At the transition-state theory on rev-vdW-DF2//r2SCAN+rVV10 level, the reaction OH* + APTES → C9H22NO3Si* + H2O (APTES = (3-aminopropyl)triethoxysilane) on amorphous Al2O3 with 7.2 OH per nm² (1.11 nm² cell, gas at 10 Pa) (remark: this method missed its lab check on sticking probabilities; a lower path may exist; crowded by its periodic images; one patch of a glass that a learned potential made; the slab has a lower form; with estimated vibrations) shows a log10 of the rate constant from the adsorbed state in s⁻¹ at 250 °C of -2.1.

At the transition-state theory on ωB97M-V//r2SCAN+rVV10 level, the reaction O-H* + Ru(cymene)(chd) → O-Ru(chd)(cymene·H)* (Ru(cymene)(chd) = (1,3-cyclohexadiene)(p-cymene)ruthenium) on methylated a-SiO2 representing SiOCH, with surface densities of 2.8 nm⁻² for Si-CH3 and 1.4 nm⁻² for OH (1.45 nm² supercell, gas pressure 10 Pa) (remark: r2SCAN+rVV10 missed its lab check on sticking probabilities; a lower path may exist; one patch of a glass that a learned potential made; the slab may have a lower form; with estimated vibrations) shows a log10 of the rate constant from the adsorbed state in s⁻¹ at 250 °C of -7.7.

According to transition-state theory on rev-vdW-DF2//r2SCAN+rVV10, the reaction Hf(NEtMe)4 → C12H31HfN4* + H* (by C-H scission; Hf(NEtMe)4 = tetrakis(ethylmethylamido)hafnium) at a full inhibitor layer of ethanol (bound by EtOH → C2H5O* + ½ H2; 4.7 per nm²) on bare Cu(111) (1.48 nm² cell, gas at 10 Pa) (remark: not checked against measurements; an unconfirmed saddle; the inhibitors move aside, over an unknown barrier; with estimated vibrations) has a log10 of the rate constant from the adsorbed state in s⁻¹ at 250 °C of -3.1.

At the transition-state theory on optB88-vdW//r2SCAN+rVV10 level, the reaction MoO2Br2 → MoO2Br2* (in which the surface's Si-N bond parts) at a full inhibitor layer of acetic acid (bound by AcOH + NH2* → C2H3O2* + NH3; 4.3 per nm²), less one molecule per cell, on a-Si3N4 with 4.3 NH2/nm² and 4.3 NH/nm² (1.16 nm² supercell, gas pressure 10 Pa) (remark: not checked against measurements; its edge-sharing tetrahedra may be unusually reactive; one patch of a glass that a learned potential made; the slab has a lower form; with estimated vibrations) shows a log10 of the rate constant from the adsorbed state in s⁻¹ at 400 °C of 4.3.

According to transition-state theory on optB88-vdW//r2SCAN+rVV10, the reaction [C2H5S]* + HfCp(NMe2)3 → NMe2* + [C2H5S]Hf(C5H5)(NMe2)2 (HfCp(NMe2)3 = (cyclopentadienyl)tris(dimethylamido)hafnium) at a full inhibitor layer of diethyl sulfide (bound by Et2S → C2H5S* + C2H5*; 2.7 per nm²) on bare tungsten(110) (1.48 nm² supercell, gas pressure 10 Pa) (remark: not checked against measurements; from a constrained structure, not a true saddle; with estimated vibrations) has a log10 of the rate constant from the adsorbed state in s⁻¹ at 250 °C of -18.1.

At the transition-state theory on rev-vdW-DF2//r2SCAN+rVV10 level, the reaction [C6H17N2Si]* + MoO2(acac)2 → acac* + [C6H17N2Si]MoO2(acac)* (MoO2(acac)2 = bis(acetylacetonato)dioxomolybdenum) at a full inhibitor layer of bis(dimethylamino)dimethylsilane (bound by SiMe2(NMe2)2 → SiC6H17N2* + ½ H2; 2.0 per nm²) on bare Mo(110) (1.54 nm² cell, gas at 10 Pa) (remark: not checked against measurements; from a constrained structure, not a true saddle; the adsorbed precursor is ionized, so this holds only at about one per cell; with estimated vibrations) shows a log10 of the rate constant from the adsorbed state in s⁻¹ at 250 °C of -27.5.

At the transition-state theory on rev-vdW-DF2//r2SCAN+rVV10 level, the reaction SiMe3(NHSiMe3) → hmds* + H* (by N-H scission; SiMe3(NHSiMe3) = hexamethyldisilazane) on bare ruthenium(0001) (1.01 nm² supercell, gas pressure 10 Pa) (remark: this method missed its lab check on sticking probabilities; with estimated vibrations) shows a log10 of the rate constant from the adsorbed state in s⁻¹ at 250 °C of 1.7.

At the transition-state theory on HSE06-D3(BJ)//r2SCAN+rVV10 level, the reaction O-[C4H12NSi]* + Hf(MeCp)2Me2 → O-Hf(MeCp)2Me* + [C4H12NSi]Me (Hf(MeCp)2Me2 = dimethylbis(methylcyclopentadienyl)hafnium) at a full inhibitor layer of bis(dimethylamino)dimethylsilane (bound by SiMe2(NMe2)2 + H* → SiC4H12N* + C2H7N; 1.7 per nm²), less one molecule per cell, on a-HfO2 with an OH site density of 6.7 sites/nm² (1.19 nm² supercell, gas pressure 10 Pa) (remark: not checked against measurements; an unconfirmed saddle; one patch of a glass that a learned potential made; other bonds change too; with estimated vibrations) shows a log10 of the rate constant from the adsorbed state in s⁻¹ at 250 °C of -18.6.